{"compound": "bare W-terminated WC(0001)", "system": "MoO2Cl2 adsorbed on a full inhibitor layer of aniline (bound by aniline → C6H6N* + ½ H2; 3.4 per nm²), less one molecule per cell,, surface cell area 0.88 nm²", "method": "r²SCAN+rVV10", "remark": "the layer has a lower form", "shortest distance from the molecule's Cl to the surface's W [Å]": 2.54, "shortest distance from the molecule's O to the surface's W [Å]": 2.08, "height of the precursor's Mo above the undisturbed layer's top heavy atom [Å]": -1.3, "net Bader charge of the adsorbed molecule [e]": -1.61}
{"compound": "clean (110) facet of W", "system": "MoCl5 adsorbed on a full inhibitor layer of aniline (bound by aniline → C6H6N* + ½ H2; 2.7 per nm²), less one molecule per cell,, surface cell area 1.48 nm²", "method": "r²SCAN+rVV10", "shortest distance from the molecule's Cl to the surface's W [Å]": 2.46, "shortest distance from the molecule's Mo to the surface's W [Å]": 2.74, "height of the precursor's Mo above the undisturbed layer's top heavy atom [Å]": 0.0, "net Bader charge of the adsorbed molecule [e]": -1.80}